tetragonal LiBiZrF8 in I-4, No. 82; r2SCAN; formation energy per atom: -3.4 eV per atom
hexagonal PbTaSe2 in P-6m2, No. 187; PBE; formation energy per atom: -0.7 eV per atom
tetragonal ordered Cs0.2K0.8F in I4/m, No. 87; r2SCAN; formation energy per atom: -2.9 eV per atom
Tc2H in P-3m1; r2SCAN+rVV10; formation energy per atom: -0.1 eV per atom
La5Ni2Ir3 in Immm; r2SCAN+rVV10; formation energy per atom: -0.6 eV per atom
monoclinic SrCd2Br6 in C2/m, No. 12; rev-vdW-DF2; formation energy per atom: -1.3 eV per atom
hexagonal PrCuSi in P63/mmc, No. 194; r2SCAN; formation energy per atom: -0.7 eV per atom
rhombohedral Y2Rh3Ge in R-3m, No. 166; r2SCAN+rVV10; formation energy per atom: -0.9 eV per atom
cubic CsBaPt4 in F-43m, No. 216; r2SCAN+rVV10; formation energy per atom: -0.5 eV per atom
rhombohedral Zr4Al3C6 in R3m, No. 160; PBE; formation energy per atom: -0.6 eV per atom
cubic Th4Sn3 in I-43d, No. 220; PBE; formation energy per atom: -0.5 eV per atom
monoclinic Cu2Zn2S3 in Cm, No. 8; r2SCAN; formation energy per atom: -0.6 eV per atom
CaCu5-type SrCu5 in P6/mmm, No. 191; r2SCAN; formation energy per atom: 0.0 eV per atom
Rh6Sn5B2 in P-62m; r2SCAN; formation energy per atom: -0.5 eV per atom
hexagonal ThIr3B2 in P6/mmm, No. 191; LDA; formation energy per atom: -0.7 eV per atom
tetragonal Lu3Zr in I4/mmm, No. 139; PBE; formation energy per atom: 0.1 eV per atom
AcRu2Si2 in I4/mmm; PBE; formation energy per atom: -0.8 eV per atom
zircon-type DyVO4; PBEsol; formation energy per atom: -3.1 eV per atom
cubic Co2HfSi in Fm-3m, No. 225; r2SCAN; formation energy per atom: -0.6 eV per atom
monoclinic InTiSBr5 in P21, No. 4; r2SCAN+rVV10; formation energy per atom: -1.1 eV per atom
rhombohedral LiLa2Th2Te5 in R-3m, No. 166; r2SCAN+rVV10; formation energy per atom: -1.5 eV per atom
La2Os2I in P-6m2; r2SCAN; formation energy per atom: -0.7 eV per atom
trigonal Na2Ca2Eu in P-3m1, No. 164; r2SCAN; formation energy per atom: 0.0 eV per atom
low kalsilite (KAlSiO4); r2SCAN; formation energy per atom: -3.0 eV per atom [lab value: formation enthalpy -2131.4 kJ/mol (kalsilite, 298.15 K)]